compound, symmetry, system, method, remark, result
FeCo₃B₄, "Pm, #6", "V_Fe⁰ defect, 32-site supercell", PBEsol+DMFT, -, highest long-lived on-site d-electron moment in the paramagnetic (PM) phase 0.712 μ_B; maximum short-time (τ = 0) d-shell moment 1.814 μ_B
Ta₂Ni₂GeSi, "Pmc2₁, #26", -, HSE06, -, DOS within ~0.4 eV of EF 0.380 states/eV per atom
ScHfZn₂, "P4/mmm, #123", -, SevenNet-l3i5 (machine-learned potential), without LO-TO splitting, top zone-centre optical mode 175 cm⁻¹
NiVO4, Imma, -, r2SCAN, -, highest spin moment of any atom 0.880 μ_B
SrAg₂S₂, "P-3m1, #164", "(0001) slab, slab thickness = 13.8 Å", LAK, -, electron affinity χ 3.23 eV
YAlN2, Pna21, "(010) surface, 10.5 Å film", HSE06, -, E_vac − E_VBM 4.50 eV
Ga5Al3P5As3, P1, -, DD-r²SCANH, -, calculated largest eigenvalue gap in the neighborhood of the Fermi level 1.170 eV; calculated electronic gap between occupied and empty levels 1.170 eV
CsNaHgTe₂, "I-4m2, #119", "(100) slab, slab thickness = 4.8 Å", PBEsol, -, calculated minimum direct band gap 1.119 eV
Ti6NiAs2, -, "(10-10) film, about 12 Å thick (on the ordered crystal's own axes)", PBEsol, -, lattice parameter a 3.317 Å; cell length b 6.892 Å; average nearest-neighbour interatomic distance 2.512 Å; thickness d from the bottommost to the topmost atom 10.35 Å
SnSi₄Ge₅, "Imm2, #44", "Sn_Ge⁰ defect (site 2 of 5), 30-site supercell", HSE06@PBE, -, calculated largest eigenvalue gap in the neighborhood of the Fermi level 0.787 eV; calculated electronic gap between occupied and empty levels 0.787 eV
Mn₄Co₃Ni, "Fmm2, #42", -, MEAM (force field), -, incompressibility 170 GPa
CdC₄N₂H₄Cl₂, "C2/m, #12", "(100) slab, slab thickness = 5.8 Å", HSE06, -, E_vac − E_VBM 7.20 eV
Co₂Ga₃, "P-3m1, #164", -, r2SCAN, -, E_f -0.17 eV atom⁻¹
TaW₃S₅Se₃, "P3m1, #156", "Nb_W defect (site 1 of 3), 1 out of 9", r²SCAN+D3(BJ), -, substitution energy -1.18 eV
Sc2TeS, R3m, -, PBEsol, -, lowest Γ-point phonon frequency excluding acoustic modes (imaginary reported as negative) 145.4 cm⁻¹
Hg₃STe₂, "I-4m2, #119", -, PET-OMat-S (machine-learned potential), without LO-TO splitting, top zone-centre optical mode 193 cm⁻¹
In₂Ga₂SSe₃, "P3m1, #156", "Zn_In defect (next to 1 In and 3 S), 1 out of 8", HSE06, -, calculated largest eigenvalue gap in the neighborhood of the Fermi level 1.210 eV; calculated electronic gap between occupied and empty levels 0.000 eV
Mg₄NiCu₂, "R-3m, #166", -, OFR2, -, DOS within ~0.4 eV of EF 0.389 states/eV per atom
SrRuPb₂O₆, "P2₁/c, #14", "(001) slab, slab thickness = 12.4 Å", PBEsol, -, average nearest-neighbour interatomic distance 2.050 Å; geometric slab thickness excluding atomic radii 11.68 Å; shortest interatomic distance d_min 1.827 Å
Ta₄SbS₇, "P-3m1, #164", large pair separation, HSE06+D3(BJ), doubtful: it includes the strain energy of another functional's geometry, pair binding energy (negative = bound) 0.408 eV
Ge₂SnF₈, -, isolated sheet, LDA, -, E_vac − E_VBM 7.50 eV
Sb10Se3, R-3m, "Br substituting for Se (6-fold site), 1 in 12", r²SCAN+rVV10, -, DOS within ~0.4 eV of EF 0.195 states/eV per atom
Hf₂Zr₄Nb₂CN₇, "C2/m, #12", dopants close together, HISS, doubtful: it includes the strain energy of another functional's geometry, pair binding energy (negative = bound) 0.105 eV
LaScTi₂O₆, "R3, #146", -, PBEsol+DMFT, -, highest long-lived on-site d-electron moment in the paramagnetic (PM) phase 0.937 μ_B; maximum short-time (τ = 0) d-shell moment 1.338 μ_B